First-principles data

## UCoGa in P-62m
r2SCAN results
remark: doubtful
formation energy from the elements: -0.33 eV atom⁻¹

## Ag6 In1 Mg5 in Immm, No. 71
HISS results
DOS within ~0.4 eV of EF: 0.227 states/eV per atom

## CaCoIn2 in Cmcm
SevenNet-l3i5 (machine-learned potential) results
volume per atom: 21.8 Å³ per atom

## Ag6 Ga1 Mg5 in Immm, No. 71
PET-MAD-S 1.6 (machine-learned potential) results
modulus of rigidity (Hill average): 28.29 GPa
VRH-averaged elastic modulus E: 74.76 GPa
ν (Hill average): 0.321
longitudinal sound speed in the polycrystalline material: 4.042 km s⁻¹
transverse wave speed cT in a polycrystalline solid: 2.074 km s⁻¹
θD from elastic constants: 265.7 K